Relaxed structures from a DFT study of Li on Sc's site in ScAl7N8 (Cm)

They can include metastable forms and reference structures, such as a clean host or a free molecule. Learned potentials proposed many of the starting structures, and made any amorphous part.

A periodic cell (Al56LiN64Sc7, atomic moments summing to 1.4 μB), relaxed in r2SCAN:
128
Lattice="-10.0372 -6.3218 -0.0035 10.0372 -6.3218 0.0035 0.0141 -6.3218 10.9645" pbc="T T T"
Sc -5.007 -9.483 -0.002
N -2.935 -9.493 0.002
Al 0.032 -9.531 0.027
N 1.989 -9.472 0.015
N -7.918 -6.322 0.001
Al -4.989 -6.319 0.025
N -3.031 -6.318 0.016
Sc -0.018 -6.319 0
Al 5.035 -6.313 0.024
N 6.964 -6.313 0.014
N 1.983 -3.158 0.006
Al -2.407 -11.082 0.929
Al -2.456 -7.924 0.943
Al 2.541 -7.88 0.943
Al 7.539 -7.872 0.921
Al 2.546 -4.752 0.941
Al -2.47 -4.71 0.937
Al 2.499 -11.05 0.962
N -0.537 -11.018 0.979
N -0.575 -8.005 0.98
Al -7.512 -7.909 0.951
N -5.622 -7.802 0.981
N 4.424 -7.804 0.987
N -5.634 -4.843 0.981
N 4.421 -4.824 0.987
N -0.584 -4.608 0.973
N -0.592 -1.694 0.998
Al -4.98 -11.076 2.737
N -3.072 -11.075 2.746
Al 0.032 -11.049 2.723
Al -4.991 -7.877 2.747
N -3.082 -7.883 2.749
Al 0.032 -7.92 2.744
Al 5.044 -7.873 2.744
N 6.956 -7.874 2.747
Al -4.997 -4.756 2.742
N -3.083 -4.747 2.745
Al 0.032 -4.704 2.735
Al 0.054 -14.184 2.761
N 1.946 -11.038 2.774
N -8.092 -7.907 2.759
N 1.94 -7.91 2.758
N 1.935 -4.715 2.753
N -0.624 -9.479 3.544
N -5.64 -6.316 3.546
N 4.391 -6.312 3.542
N -0.63 -3.124 3.508
Al 2.516 -12.63 3.648
Al -2.506 -9.482 3.633
Al 7.518 -9.467 3.629
Al 2.506 -6.313 3.637
Al -2.435 -12.633 3.654
N -0.518 -12.629 3.677
Al -7.455 -9.479 3.659
N -5.539 -9.477 3.659
Al 2.583 -9.473 3.664
N 4.505 -9.476 3.663
Al -2.438 -6.316 3.651
N -0.52 -6.305 3.653
N -2.952 -12.642 5.478
Al 0.04 -12.64 5.516
N 1.995 -12.64 5.502
Sc 5.025 -12.643 5.485
N -7.98 -9.478 5.475
Al -4.976 -9.48 5.51
N -3.024 -9.479 5.496
Sc -0.003 -9.482 5.48
N 2.073 -9.48 5.483
Al 5.064 -9.478 5.514
N 7.023 -9.483 5.495
Sc 10.02 -9.485 5.476
N -2.941 -6.318 5.477
Al 0.039 -6.319 5.516
N 1.994 -6.318 5.494
Sc 5.013 -6.317 5.478
Al -2.461 -14.205 6.426
Al 2.557 -14.237 6.429
Al -2.464 -11.076 6.425
Al 7.587 -11.082 6.439
Al -7.486 -11.042 6.422
Al 2.565 -11.044 6.428
Al -2.452 -7.883 6.431
Al 2.559 -7.916 6.423
N -0.575 -14.134 6.469
N -0.581 -11.158 6.472
N -5.6 -10.965 6.468
N 4.451 -10.966 6.474
N -5.595 -7.994 6.469
N 4.446 -7.992 6.473
N -0.569 -7.806 6.477
N -0.567 -4.833 6.49
N -3.073 -14.239 8.238
Al 0.039 -14.213 8.233
N 1.946 -14.207 8.238
N -8.083 -11.072 8.233
N -3.079 -11.05 8.239
Al 0.04 -11.083 8.224
N 1.948 -11.075 8.237
Al 5.071 -11.052 8.236
N 6.979 -11.057 8.247
Al -4.99 -11.041 8.229
Al -4.975 -7.913 8.231
N -3.067 -7.91 8.239
N 1.956 -7.898 8.231
Al 5.056 -7.924 8.235
Al -9.993 -11.103 8.276
Al 0.044 -7.869 8.257
N -0.618 -12.644 9.028
N -5.637 -9.477 9.027
N 4.412 -9.489 9.034
Al -2.418 -15.81 9.14
N -0.508 -15.801 9.143
Al 2.514 -15.8 9.124
Al -7.485 -12.646 9.111
N -5.551 -12.644 9.15
Al -2.502 -12.644 9.12
Al 2.584 -12.641 9.138
N 4.495 -12.641 9.142
Al -2.434 -9.477 9.134
N -0.517 -9.49 9.129
Al 2.53 -9.484 9.115
N -0.58 -6.341 9.073
Al 7.586 -12.649 9.159
Li -0.065 -18.893 10.932
Al 0.069 -9.467 10.937
Sc 5.007 -15.803 10.965
N 2.064 -12.636 10.962
N -2.949 -9.466 10.962

A periodic cell (Al56LiN64Sc7, charge +2), relaxed in r2SCAN with forces of up to 0.11 eV/Å left:
128
Lattice="-10.0372 -6.3218 -0.0035 10.0372 -6.3218 0.0035 0.0141 -6.3218 10.9645" pbc="T T T"
N -2.888 -9.558 0.03
N 1.995 -9.505 0.014
N -7.947 -6.321 0.001
Al -4.983 -6.321 0.029
N -2.983 -6.321 0.046
N 2.031 -6.321 0.013
N -2.889 -3.086 0.03
N 1.995 -3.139 0.013
Sc -0.051 -6.321 0.051
Al -2.66 -11.178 0.916
Al 2.569 -11.127 0.939
Al -7.47 -7.837 0.935
Al 7.377 -7.787 0.92
N -0.563 -8.085 0.98
Al -2.465 -7.956 0.959
Al 2.553 -7.888 0.968
N -5.575 -7.819 0.991
N 4.421 -7.819 0.99
N -5.574 -4.823 0.991
Al 2.553 -4.754 0.968
N 4.421 -4.823 0.989
Al -2.465 -4.687 0.958
N -0.564 -4.556 0.98
N -0.887 -11.997 1.365
N 9.148 -6.97 1.37
N -8.095 -7.897 2.75
N -3.085 -11.11 2.766
N 1.942 -11.068 2.753
Al 0.052 -7.958 2.754
Al -4.967 -7.886 2.752
N -3.055 -7.902 2.758
N 1.944 -7.927 2.763
Al 5.02 -7.878 2.763
N 6.953 -7.855 2.771
Al -4.966 -4.756 2.752
Al 5.019 -4.765 2.762
N -3.055 -4.741 2.758
Al 0.051 -4.685 2.755
N 1.944 -4.716 2.763
Al 0.083 -14.125 2.916
Al 0.083 -11.162 2.915
N -0.622 -9.553 3.481
N -5.619 -6.321 3.547
N 4.378 -6.321 3.549
N -0.621 -3.09 3.482
Al -2.51 -9.502 3.634
Al 7.528 -9.463 3.638
N -0.505 -6.322 3.625
Al 2.551 -12.643 3.667
Al -7.449 -9.477 3.666
N -5.53 -9.481 3.665
Al 2.589 -9.488 3.669
N 4.507 -9.483 3.668
Al -2.428 -6.322 3.655
Al 2.499 -6.321 3.651
Al -2.449 -12.643 3.752
N -0.519 -12.643 3.888
N -2.982 -12.643 5.541
N 2.016 -12.643 5.526
Sc 5.031 -12.643 5.495
N -7.986 -9.476 5.476
Al -4.964 -9.484 5.516
N -3.003 -9.489 5.493
Sc -0.025 -9.488 5.48
N 2.051 -9.489 5.48
Al 5.073 -9.48 5.52
N 7.034 -9.476 5.497
Sc 10.012 -9.477 5.484
N -2.934 -6.321 5.471
Al 0.049 -6.322 5.506
N 1.998 -6.321 5.496
Sc 4.985 -6.321 5.501
Al 0.075 -12.643 5.643
Al 2.574 -14.248 6.435
Al 7.586 -11.084 6.431
Al -7.485 -11.045 6.426
Al 2.573 -11.038 6.435
Al -2.451 -7.881 6.427
Al 2.552 -7.919 6.429
Al -2.47 -14.212 6.458
N -0.585 -14.145 6.515
Al -2.47 -11.074 6.457
N -0.585 -11.141 6.514
N -5.597 -10.959 6.479
N 4.45 -10.962 6.472
N -5.587 -8.002 6.468
N 4.441 -8.005 6.483
N -0.564 -7.808 6.466
N -0.565 -4.835 6.466
Al -4.973 -14.237 8.236
Al 0.047 -14.205 8.233
N 1.942 -14.226 8.249
N -8.082 -11.085 8.235
Al 0.047 -11.081 8.232
N 1.942 -11.062 8.249
Al 5.06 -11.052 8.228
N 6.966 -11.053 8.234
Al -4.973 -11.049 8.236
Al -4.977 -7.913 8.225
N -3.072 -7.912 8.23
N 1.956 -7.881 8.238
Al 0.046 -7.826 8.247
Al 0.046 -4.818 8.246
N -3.061 -14.247 8.274
N -3.061 -11.039 8.274
N -5.618 -9.48 9.037
N 4.419 -9.485 9.04
Al -2.433 -15.834 9.137
N -0.514 -15.823 9.123
Al 2.553 -15.828 9.088
N -5.509 -12.643 9.149
Al -2.496 -12.643 9.14
N -0.589 -12.643 9.072
Al 2.555 -12.643 9.128
N 4.447 -12.643 9.112
Al 7.559 -12.644 9.126
Al -2.433 -9.452 9.137
N -0.514 -9.465 9.123
Al 2.554 -9.46 9.089
N -0.627 -6.322 9.081
Al -7.445 -12.644 9.163
Li -9.775 -12.627 10.684
Al 0.189 -15.59 10.791
Al 0.188 -9.694 10.791
Al 4.946 -12.643 10.943
N 6.825 -12.644 10.901
Sc -4.987 -15.804 10.959
Sc -4.988 -9.482 10.959

A periodic cell (Al56LiN64Sc7, charge +4), relaxed in r2SCAN with forces of up to 0.24 eV/Å left:
128
Lattice="-10.0372 -6.3218 -0.0035 10.0372 -6.3218 0.0035 0.0141 -6.3218 10.9645" pbc="T T T"
N -0.614 -11.206 0.003
N -2.986 -9.535 0.004
N 1.968 -9.491 0
N -7.897 -6.312 -0.003
Al -4.971 -6.296 0.026
N -3.012 -6.337 0.017
Sc 0.065 -6.294 0.003
Sc -4.967 -3.169 0.007
N -2.914 -3.179 0.002
N 2.058 -3.153 0.022
Al 4.809 -6.402 0.073
N 6.788 -6.402 0.057
Al 0.06 -3.116 0.053
Li -9.592 -6.554 0.507
Al 2.596 -11.1 0.913
Al -7.441 -7.851 0.944
Al -2.477 -7.935 0.941
Al 7.588 -7.925 0.946
Al -2.433 -4.742 0.948
Al -3.251 -11.11 0.963
N -0.571 -8.035 0.952
Al 2.542 -7.921 0.981
N 4.384 -7.881 1.036
N -5.563 -7.776 1.008
N -5.571 -4.811 0.988
N 4.597 -4.798 1.013
N -0.534 -4.65 0.979
Al 2.598 -4.722 0.968
N -0.596 -1.633 0.953
N 1.947 -11.063 2.726
N -8.096 -7.916 2.74
Al 0.032 -7.935 2.73
Al -4.961 -4.761 2.744
Al 0.059 -4.739 2.743
Al 0.035 -1.616 2.708
N -3.129 -11.101 2.797
Al -4.959 -7.878 2.757
N -3.051 -7.902 2.755
N 1.919 -7.929 2.762
Al 5.053 -7.905 2.771
N 6.956 -7.9 2.757
N -3.056 -4.771 2.753
N 1.978 -4.733 2.755
Al -5.063 -11.079 2.865
Al 0.156 -11.093 3.06
N -0.64 -9.536 3.473
N -5.624 -6.32 3.54
N -0.621 -3.169 3.503
Al 2.55 -12.677 3.631
Al -2.533 -9.499 3.624
Al 7.527 -9.496 3.627
N 4.37 -6.351 3.566
Al -2.457 -12.671 3.657
N -0.533 -12.673 3.651
Al -7.466 -9.47 3.663
N -5.546 -9.462 3.685
Al 2.596 -9.471 3.663
N 4.498 -9.496 3.67
Al -2.428 -6.327 3.663
N -0.501 -6.346 3.679
Al 2.494 -6.339 3.653
Sc 9.996 -9.478 5.432
Sc -4.996 -12.648 5.484
N -2.924 -12.639 5.484
Al 0.052 -12.645 5.519
N 1.989 -12.641 5.476
N -8.007 -9.493 5.483
Al -4.955 -9.481 5.507
N -2.982 -9.469 5.498
N 2.004 -9.467 5.471
Al 5.079 -9.478 5.492
N 7.041 -9.489 5.503
Sc -0.071 -9.425 5.467
Sc -5.014 -6.317 5.467
N -2.936 -6.321 5.494
Al 0.06 -6.311 5.532
N 1.987 -6.316 5.509
Al -2.456 -14.206 6.424
Al 2.55 -14.243 6.397
Al -2.446 -11.077 6.431
Al 7.559 -11.085 6.441
Al -7.444 -11.05 6.397
Al 2.539 -11.036 6.393
N 4.421 -10.956 6.429
N -5.607 -8.003 6.438
Al 2.576 -7.908 6.401
N -0.562 -14.126 6.451
N -0.542 -11.126 6.453
N -5.574 -10.965 6.468
N 4.445 -7.999 6.454
Al -2.481 -7.867 6.454
N -0.588 -4.844 6.523
N -0.59 -7.755 6.566
Al 0.191 -17.058 8.069
Al 0.171 -8.149 8.145
Al -4.969 -14.203 8.2
N -3.063 -14.227 8.236
N 1.976 -14.202 8.237
Al 0.063 -14.11 8.184
N -8.073 -11.067 8.244
Al -4.949 -11.063 8.226
Al 0.064 -11.094 8.222
N 1.976 -11.073 8.231
N -3.042 -11.046 8.239
Al 5.003 -10.96 8.16
Al -5.023 -8.014 8.168
N 1.963 -7.87 8.247
N 6.937 -11.043 8.254
N -3.097 -7.933 8.254
N -0.589 -12.617 9.049
N -5.621 -9.511 9.04
N 4.39 -9.442 8.983
Al -2.475 -15.787 9.129
Al 2.574 -15.794 9.127
N -0.534 -15.707 9.078
N -5.514 -12.638 9.134
Al -2.488 -12.637 9.135
Al 2.627 -12.634 9.103
N 4.624 -12.646 9.108
Al 2.533 -9.482 9.129
Al 6.796 -12.656 9.172
Al -7.431 -12.635 9.183
Al -2.421 -9.493 9.156
N -0.492 -9.499 9.165
N 9.081 -12.103 10.356
Al 0.145 -15.61 10.812
Sc -5.094 -15.705 10.907
N 2.216 -12.631 10.959

A periodic cell (Al56LiN64Sc7, charge -1, atomic moments summing to 0.7 μB), relaxed in r2SCAN:
128
Lattice="-10.0372 -6.3218 -0.0035 10.0372 -6.3218 0.0035 0.0141 -6.3218 10.9645" pbc="T T T"
N -2.946 -9.49 -0.001
Al 0.023 -9.531 0.026
N 1.985 -9.468 0.011
Sc 5.017 -9.479 0.005
N -7.896 -6.322 0.001
Al -4.998 -6.322 0.025
N -3.044 -6.322 0.015
Al 5.058 -6.322 0.027
N 6.977 -6.322 0.016
Li 9.914 -6.322 0.006
N -2.946 -3.154 0
N 1.985 -3.176 0.01
Sc 5.017 -3.164 0.005
Al 0.023 -3.113 0.027
Al -2.391 -11.083 0.917
Al -2.458 -7.924 0.94
Al 2.548 -7.884 0.945
Al 7.647 -7.883 0.921
Al 2.548 -4.759 0.945
Al -2.458 -4.72 0.941
N -0.533 -11.005 0.965
Al 2.494 -11.048 0.959
N -0.579 -8 0.981
Al -7.544 -7.918 0.955
N -5.636 -7.804 0.98
N 4.427 -7.808 0.988
N -5.636 -4.839 0.979
N 4.428 -4.835 0.988
N -0.579 -4.644 0.982
N -0.533 -1.638 0.964
Al -4.972 -11.086 2.734
N -3.065 -11.083 2.741
Al 0.026 -11.067 2.704
Al -4.998 -7.885 2.74
N -3.087 -7.889 2.748
Al 0.028 -7.928 2.742
Al 5.065 -7.879 2.738
N 6.972 -7.883 2.745
Al -4.998 -4.759 2.74
N -3.087 -4.756 2.749
Al 0.028 -4.716 2.743
Al 0.026 -1.578 2.704
N 1.943 -11.045 2.773
N -8.095 -7.921 2.769
N 1.939 -7.915 2.759
N 1.939 -4.729 2.759
N -0.623 -9.49 3.541
N -5.641 -6.322 3.544
N 4.398 -6.322 3.542
N -0.623 -3.154 3.541
Al 2.509 -12.644 3.641
Al -2.503 -9.489 3.628
Al 7.533 -9.477 3.632
Al 2.512 -6.322 3.642
Al -2.428 -12.644 3.651
N -0.515 -12.644 3.671
Al -7.454 -9.485 3.657
N -5.534 -9.487 3.657
Al 2.583 -9.48 3.66
N 4.504 -9.478 3.66
Al -2.436 -6.322 3.65
N -0.519 -6.322 3.663
N -2.949 -12.644 5.479
Al 0.038 -12.644 5.507
N 1.996 -12.644 5.498
N -7.962 -9.481 5.479
Al -4.974 -9.481 5.507
N -3.022 -9.483 5.494
Sc -0.002 -9.484 5.478
N 2.075 -9.485 5.482
Al 5.064 -9.485 5.51
N 7.016 -9.482 5.497
Sc 10.035 -9.482 5.481
Sc -5.011 -6.322 5.479
N -2.94 -6.322 5.478
Al 0.037 -6.322 5.521
N 1.997 -6.322 5.5
Sc 5.016 -6.322 5.479
Al -2.461 -14.209 6.428
Al 2.563 -14.237 6.428
Al -2.461 -11.078 6.428
Al 2.563 -11.05 6.427
Al 7.59 -11.08 6.437
Al -7.481 -11.044 6.425
Al -2.448 -7.885 6.434
Al 2.556 -7.921 6.428
N -0.579 -14.129 6.47
N -0.579 -11.158 6.469
N -5.594 -10.967 6.468
N 4.449 -10.97 6.475
N -5.588 -7.995 6.471
N 4.444 -7.998 6.471
N -0.566 -7.813 6.48
N -0.566 -4.83 6.48
N -3.079 -14.236 8.239
Al 0.037 -14.209 8.23
N 1.948 -14.209 8.234
N -8.084 -11.067 8.231
N -3.079 -11.051 8.239
Al 0.037 -11.079 8.23
N 1.948 -11.079 8.233
Al 5.074 -11.052 8.237
N 6.979 -11.055 8.245
Al -4.988 -11.04 8.232
Al -4.964 -7.913 8.234
N -3.058 -7.911 8.242
N 1.953 -7.899 8.234
Al 5.049 -7.925 8.235
Al 0.035 -7.857 8.275
Al 0.035 -4.787 8.276
N -0.623 -12.644 9.023
N -5.633 -9.475 9.029
N 4.405 -9.491 9.032
Al -2.423 -15.808 9.14
N -0.512 -15.796 9.137
Al 2.517 -15.8 9.125
Al -7.493 -12.644 9.109
N -5.553 -12.643 9.147
Al -2.504 -12.644 9.123
Al 2.589 -12.644 9.136
N 4.499 -12.644 9.143
Al -2.423 -9.479 9.14
N -0.512 -9.492 9.137
Al 2.517 -9.488 9.125
N -0.572 -6.322 9.071
Al 7.611 -12.644 9.163
Sc 0.004 -12.644 10.958
N 2.077 -12.644 10.96

A periodic cell (Al56LiN64Sc7, charge +1, atomic moments summing to 0.6 μB), relaxed in r2SCAN:
128
Lattice="-10.0372 -6.3218 -0.0035 10.0372 -6.3218 0.0035 0.0141 -6.3218 10.9645" pbc="T T T"
N -2.871 -9.571 0.038
Sc -4.982 -9.5 0.007
N 1.976 -9.508 0.016
Al -5.001 -6.322 0.029
N -2.99 -6.322 0.048
Sc -0.06 -6.322 0.045
N 2.018 -6.321 0.013
Sc -4.982 -3.143 0.007
N -2.872 -3.073 0.039
N 1.976 -3.136 0.015
Al -2.574 -11.202 0.946
Al 2.56 -11.127 0.935
Al -7.477 -7.838 0.932
Al 7.463 -7.764 0.95
N -0.568 -8.087 0.976
Al -2.468 -7.96 0.959
Al 2.533 -7.892 0.965
N -5.573 -7.83 0.988
N 4.397 -7.818 0.994
N -5.573 -4.813 0.988
Al 2.533 -4.751 0.965
N 4.397 -4.825 0.994
Al -2.468 -4.684 0.96
N -0.569 -4.558 0.976
N -0.806 -11.936 1.29
N 9.231 -7.03 1.294
Al 0.039 -7.964 2.75
N -8.099 -7.896 2.749
Al 0.039 -4.68 2.75
N -3.114 -11.106 2.775
N 1.938 -11.069 2.753
Al -4.976 -7.889 2.752
N -3.064 -7.902 2.76
N 1.93 -7.929 2.766
Al 5.015 -7.879 2.763
N 6.923 -7.86 2.779
Al -4.976 -4.754 2.752
Al 5.015 -4.764 2.763
N -3.064 -4.743 2.76
N 1.931 -4.715 2.766
Al 0.057 -14.104 2.854
Al 0.057 -11.184 2.854
N -0.631 -9.562 3.469
N -5.625 -6.321 3.547
N -0.631 -3.082 3.469
Al -2.52 -9.513 3.628
Al 7.517 -9.453 3.632
N -0.516 -6.322 3.623
Al 2.49 -6.322 3.649
N 4.364 -6.322 3.551
Al -2.448 -12.644 3.727
Al 2.538 -12.643 3.663
Al -7.461 -9.47 3.662
N -5.545 -9.478 3.668
Al 2.577 -9.496 3.666
N 4.493 -9.487 3.672
Al -2.437 -6.322 3.655
N -0.523 -12.644 3.88
N -2.98 -12.643 5.537
N 2.014 -12.644 5.529
Sc 5.022 -12.643 5.496
N -7.991 -9.475 5.478
Al -4.971 -9.484 5.514
N -3.01 -9.488 5.494
Sc -0.031 -9.5 5.462
N 2.046 -9.491 5.481
Al 5.066 -9.481 5.518
N 7.028 -9.476 5.498
Sc 10.006 -9.466 5.465
N -2.941 -6.322 5.474
Al 0.042 -6.322 5.501
N 1.99 -6.322 5.497
Sc 4.989 -6.321 5.495
Al 0.066 -12.644 5.629
Al 2.567 -14.248 6.439
Al 7.584 -11.082 6.431
Al -7.489 -11.044 6.424
Al 2.567 -11.039 6.439
Al -2.453 -7.883 6.428
Al 2.548 -7.921 6.427
Al -2.471 -14.212 6.456
N -0.586 -14.145 6.517
Al -2.471 -11.075 6.456
N -0.586 -11.143 6.516
N -5.599 -10.96 6.479
N 4.446 -10.962 6.478
N -5.591 -8.003 6.474
N 4.438 -8.004 6.482
N -0.566 -7.817 6.454
N -0.566 -4.827 6.453
Al -4.976 -14.241 8.238
Al 0.045 -14.209 8.238
N -8.081 -11.083 8.231
Al 0.045 -11.078 8.238
Al 5.058 -11.053 8.236
N 6.964 -11.055 8.236
Al -4.976 -11.046 8.238
Al -4.979 -7.912 8.232
N -3.073 -7.91 8.233
N 1.957 -7.884 8.234
Al 0.045 -7.827 8.239
Al 0.045 -4.818 8.239
N -3.063 -14.251 8.276
N 1.942 -14.226 8.253
N 1.942 -11.062 8.252
N -3.063 -11.037 8.276
N -5.619 -9.479 9.048
Al -2.43 -15.839 9.143
N -0.514 -15.826 9.12
Al 2.546 -15.829 9.102
N -5.505 -12.644 9.141
Al -2.503 -12.644 9.143
N -0.598 -12.644 9.066
Al 2.554 -12.644 9.136
N 4.449 -12.644 9.124
Al 7.569 -12.644 9.142
N -0.515 -9.462 9.121
Al 2.547 -9.46 9.102
N 4.418 -9.486 9.052
Al -2.43 -9.448 9.143
N -0.62 -6.323 9.058
Al -7.445 -12.644 9.159
Li -9.786 -12.646 10.711
Al 0.153 -15.652 10.818
Al 0.153 -9.637 10.818
N 6.834 -12.644 10.918
N -7.901 -12.644 10.954
Al 4.959 -12.644 10.962

A periodic cell (Al56LiN64Sc7, charge +3, atomic moments summing to 0.6 μB), relaxed in r2SCAN with forces of up to 0.14 eV/Å left:
128
Lattice="-10.0372 -6.3218 -0.0035 10.0372 -6.3218 0.0035 0.0141 -6.3218 10.9645" pbc="T T T"
N 6.832 -6.407 0.045
N -7.915 -6.328 -0.001
Al -4.984 -6.303 0.025
N -3.014 -6.339 0.009
Sc -4.968 -3.173 0.003
N -2.91 -3.182 -0.001
N 2.052 -3.166 0.024
Al 4.883 -6.402 0.081
Al 0.059 -3.141 0.072
Li 0.327 -0.346 0.177
Al -3.091 -11.124 0.933
Al 2.574 -11.111 0.905
N -0.568 -8.048 0.949
Al -7.462 -7.856 0.945
Al -2.467 -7.931 0.937
Al 7.631 -7.926 0.941
Al -2.431 -4.747 0.946
Al 2.545 -7.922 0.964
N 4.391 -7.879 1.028
N -5.568 -7.791 1.001
N -5.583 -4.816 0.989
N 4.578 -4.811 1.003
N -0.535 -4.68 0.989
Al 2.603 -4.738 0.96
N -0.57 -1.676 0.982
N 1.958 -11.064 2.728
Al -4.955 -7.886 2.748
Al 0.041 -7.94 2.72
Al -4.956 -4.763 2.74
Al 0.054 -1.629 2.701
Al -5.032 -11.088 2.83
N -3.098 -11.108 2.775
N -8.073 -7.927 2.754
N -3.044 -7.904 2.75
N 1.929 -7.931 2.754
Al 5.064 -7.911 2.764
N 6.968 -7.904 2.754
N -3.05 -4.769 2.754
Al 0.063 -4.746 2.755
N 1.982 -4.738 2.751
Al 0.156 -11.118 3.003
N -0.628 -9.553 3.448
N -5.613 -6.325 3.535
N -0.596 -3.184 3.543
N -0.52 -12.679 3.648
Al 2.559 -12.679 3.628
Al -2.521 -9.503 3.612
Al 7.555 -9.496 3.631
Al 2.505 -6.339 3.645
N 4.385 -6.35 3.557
Al -2.439 -12.678 3.652
Al -7.451 -9.481 3.662
N -5.526 -9.477 3.674
Al 2.604 -9.473 3.654
N 4.507 -9.5 3.671
N -0.498 -6.361 3.682
Al -2.421 -6.328 3.658
Sc -0.055 -9.428 5.444
Sc -4.996 -12.64 5.479
N -2.924 -12.631 5.475
Al 0.066 -12.634 5.5
N 2.008 -12.63 5.475
N -7.98 -9.485 5.481
Al -4.95 -9.483 5.5
N -2.972 -9.469 5.487
N 2.019 -9.462 5.466
Al 5.089 -9.473 5.494
N 7.046 -9.483 5.505
Sc 10.023 -9.481 5.472
Sc -5.005 -6.309 5.464
N -2.928 -6.318 5.49
Al 0.065 -6.306 5.535
N 1.997 -6.314 5.506
Al -2.443 -14.194 6.417
Al 2.568 -14.234 6.395
N -0.556 -14.099 6.432
Al -2.435 -11.074 6.423
N -0.531 -11.115 6.443
Al 7.582 -11.08 6.436
Al -7.455 -11.042 6.412
Al 2.553 -11.028 6.395
N 4.437 -10.95 6.439
N -5.587 -7.998 6.434
Al -2.472 -7.868 6.445
Al 2.579 -7.904 6.404
N -5.575 -10.96 6.467
N 4.448 -7.994 6.452
N -0.575 -4.851 6.539
N -0.581 -7.764 6.557
Al 0.167 -8.142 8.148
Al 0.119 -17.143 8.177
Al -4.97 -14.196 8.2
N -3.07 -14.21 8.224
N 1.994 -14.18 8.225
Al 0.076 -14.087 8.164
N -8.086 -11.059 8.243
Al -4.951 -11.055 8.224
Al 0.072 -11.081 8.216
N 1.985 -11.064 8.228
N -3.044 -11.036 8.227
Al 5.019 -10.956 8.174
N 6.953 -11.031 8.249
Al -5.014 -8.001 8.172
N -3.084 -7.929 8.246
N 1.962 -7.867 8.249
N -0.525 -15.623 9.037
N -0.59 -12.594 9.035
N -5.624 -9.502 9.034
N 4.399 -9.435 8.994
Al -2.445 -15.758 9.11
Al 2.56 -15.787 9.115
N -5.52 -12.631 9.132
Al -2.486 -12.625 9.124
Al 2.643 -12.626 9.108
N 4.64 -12.64 9.115
Al 2.541 -9.479 9.137
Al -7.435 -12.621 9.182
Al 6.861 -12.649 9.17
Al -2.416 -9.492 9.155
N -0.489 -9.497 9.168
N 9.447 -11.848 9.807
N -0.557 -17.574 10.836
Al 0.114 -15.646 10.79
Sc -5.063 -15.733 10.919
N -2.935 -15.854 10.956
N 1.975 -15.816 10.957
Sc 0.073 -12.632 10.955
N 2.195 -12.638 10.951

A periodic cell (Al56LiN64Sc7, charge +4), relaxed in r2SCAN with forces of up to 0.11 eV/Å left:
128
Lattice="-10.0372 -6.3218 -0.0035 10.0372 -6.3218 0.0035 0.0141 -6.3218 10.9645" pbc="T T T"
N -2.953 -9.544 0.001
N 1.962 -9.499 0.001
N 6.815 -6.401 0.041
N -7.896 -6.307 0
Al -4.961 -6.293 0.031
N -3.007 -6.338 0.02
Sc 0.064 -6.283 0.008
Sc -4.957 -3.169 0.011
N -2.901 -3.174 0.005
N 2.047 -3.148 0.032
Al 4.861 -6.403 0.087
Al 0.049 -3.13 0.072
Li 0.423 -0.475 0.07
Al 2.585 -11.105 0.927
Al -2.473 -7.934 0.942
Al 7.609 -7.912 0.947
Al -3.172 -11.124 0.951
N -0.569 -8.035 0.952
Al 2.547 -7.915 0.984
N 4.386 -7.881 1.034
Al -7.444 -7.847 0.963
N -5.562 -7.775 1.006
N -5.577 -4.81 0.993
N 4.592 -4.799 1.007
Al -2.436 -4.738 0.955
N -0.541 -4.655 0.992
Al 2.604 -4.722 0.97
N -0.583 -1.632 0.972
N 1.96 -11.063 2.74
Al 0.04 -7.939 2.73
Al -4.959 -4.759 2.748
Al 0.048 -1.61 2.698
Al -5.044 -11.084 2.848
N -3.111 -11.108 2.789
N -8.081 -7.919 2.756
Al -4.957 -7.881 2.758
N -3.047 -7.904 2.751
N 1.924 -7.929 2.763
Al 5.06 -7.909 2.771
N 6.961 -7.898 2.756
N -3.055 -4.769 2.758
Al 0.063 -4.736 2.754
N 1.982 -4.734 2.757
Al 0.165 -11.119 3.035
N -0.63 -9.553 3.45
N -5.614 -6.321 3.544
N -0.609 -3.17 3.517
Al 2.558 -12.678 3.639
Al -2.524 -9.503 3.615
Al 7.541 -9.492 3.627
N 4.38 -6.349 3.562
Al -2.443 -12.676 3.659
N -0.523 -12.68 3.667
Al -7.454 -9.473 3.664
N -5.532 -9.47 3.681
Al 2.601 -9.47 3.667
N 4.502 -9.496 3.676
N -0.497 -6.352 3.675
Al -2.424 -6.328 3.659
Al 2.504 -6.337 3.652
Sc 10.009 -9.466 5.433
Sc -0.067 -9.434 5.448
Sc -4.991 -12.645 5.481
N -2.919 -12.638 5.485
Al 0.059 -12.644 5.52
N 1.998 -12.637 5.484
Sc 5.026 -12.635 5.477
N -7.994 -9.49 5.484
Al -4.947 -9.484 5.502
N -2.972 -9.47 5.49
N 2.007 -9.461 5.476
Al 5.084 -9.471 5.495
N 7.044 -9.484 5.504
N -2.934 -6.317 5.488
Al 0.063 -6.311 5.522
N 1.992 -6.314 5.51
Al -2.45 -14.203 6.425
Al 2.558 -14.24 6.399
Al -2.44 -11.076 6.429
Al 7.562 -11.081 6.434
Al -7.437 -11.046 6.395
Al 2.542 -11.03 6.399
N 4.424 -10.949 6.433
N -5.599 -8.006 6.436
Al -2.478 -7.866 6.443
Al 2.579 -7.904 6.404
N -0.559 -14.119 6.46
N -0.536 -11.123 6.458
N -5.566 -10.964 6.469
N 4.447 -7.994 6.46
N -0.587 -7.76 6.545
N -0.584 -4.84 6.511
Al 0.191 -17.068 8.065
Al 0.17 -8.156 8.121
Al -4.965 -14.199 8.204
N -3.061 -14.22 8.237
N 1.988 -14.197 8.242
Al 0.074 -14.094 8.186
N -8.067 -11.062 8.24
Al -4.94 -11.058 8.225
Al 0.073 -11.088 8.225
N 1.985 -11.065 8.239
N -3.035 -11.042 8.238
Al 5 -10.951 8.165
N 6.937 -11.032 8.249
Al -5.021 -8.016 8.166
N -3.095 -7.936 8.243
N 1.958 -7.858 8.256
N -5.616 -9.51 9.043
N 4.393 -9.434 8.995
Al -2.468 -15.775 9.123
Al 2.58 -15.794 9.124
N -0.524 -15.691 9.073
N -5.505 -12.632 9.138
Al -2.484 -12.63 9.137
N -0.586 -12.606 9.055
Al 2.636 -12.629 9.114
N 4.637 -12.644 9.114
Al 2.534 -9.474 9.144
Al 6.784 -12.656 9.158
Al -7.408 -12.623 9.178
Al -2.417 -9.489 9.157
N -0.488 -9.491 9.168
N 9.274 -12.125 9.596
N -0.64 -17.853 10.553
Al 0.162 -15.564 10.788
Sc -5.072 -15.711 10.914
N 2.204 -12.63 10.963
